HSE06 run on PbSbSe2I (C2/m), under 1.5 GPa pressure finished: unit-cell edge length a = 14.25 angstrom, b-axis length = 4.141 angstrom, cell length c = 10.69 angstrom, volumetric mass density = 6.469 g/cm³, avg. NN distance r_NN = 2.837 angstrom, distance from iodine to the closest atom in its first coordination shell = 3.158 angstrom